DFT results

* α-quartz SiO2 (P3221), C on O's site next to a vacancy of O, net spin 1 μB at charge +3 and 0 μB at charge +2, in a metastable form at charge +2: HISS (remark: one charge is never the lowest (negative U); a lower electronic state was found; the pair isn't bound at some charges; an unsure charge correction; such values missed their lab check) vertical PL energy, conduction band electron captured by the defect at q = +3 3.82 eV, Franck-Condon photoionization energy for electron release from charge +2 8.56 eV, vertical emission energy for radiative hole capture at charge state +2 0.41 eV, E_abs for hole photoemission to the valence band from q = +3 (vertical) 5.16 eV
* SiMe4 adsorbed on bare monoclinic HfO2(001), not dissociated, surface concentration 0.95E14 cm-2: RPBE-D3//r2SCAN+rVV10 (remark: not checked against measurements; the surface is metastable, as it has a lower form) adsorbate binding energy Eb (more negative = stronger binding) -0.50 eV